Simulation summary

[PBEsol0] BaSrHfTiO₆ in Pmm2 (remark: doubtful: it includes the strain energy of another functional's geometry): energy of mixing ΔE_mix (reference states: BaSrTi₂O₆ and BaSrHf₂O₆, both in space group Cm) = 4.395 meV/atom